DFT results

| crystal | symmetry | method | result |
|---|---|---|---|
| AlMoO₄ | Cmmm, No. 65 | Boltzmann equation in r2SCAN+U | r2SCAN+U coherence fraction κC/(κP + κC) at room temperature 1.93 %; mean fractional phonon linewidth ⟨Γ/ω⟩ at room temperature from r²SCAN+U 1.6 % |
| magnesium ditantalate | Pc, No. 7 | Boltzmann equation in r2SCAN+U | r2SCAN+U coherence fraction κC/(κP + κC) at room temperature 6.47 %; lattice thermal conductivity anisotropy κ_max/κ_min at room temperature (r2SCAN+U, BTE) 1.71; κ_lat along the lowest-conductivity axis (T = 300 K, BTE, r²SCAN+U) 5.02 W/m-K; mean fractional phonon linewidth ⟨Γ/ω⟩ at room temperature from r²SCAN+U 2.1 %; average lattice thermal conductivity at room temperature from the Boltzmann transport equation with r2SCAN+U 6.89 W/m-K |
| ZrVO₄ | P2/c, No. 13 | Boltzmann equation in r2SCAN+U | r2SCAN+U coherence fraction κC/(κP + κC) at room temperature 5.77 %; mean fractional phonon linewidth ⟨Γ/ω⟩ at room temperature from r²SCAN+U 1.8 % |
| PdMoO₄ | P-1, No. 2 | Boltzmann equation in r2SCAN+U | r2SCAN+U coherence fraction κC/(κP + κC) at room temperature 2.19 %; lattice thermal conductivity anisotropy κ_max/κ_min at room temperature (r2SCAN+U, BTE) 2.71; κ_lat along the lowest-conductivity axis (T = 300 K, BTE, r²SCAN+U) 5.91 W/m-K; mean fractional phonon linewidth ⟨Γ/ω⟩ at room temperature from r²SCAN+U 1.4 %; average lattice thermal conductivity at room temperature from the Boltzmann transport equation with r2SCAN+U 12.12 W/m-K |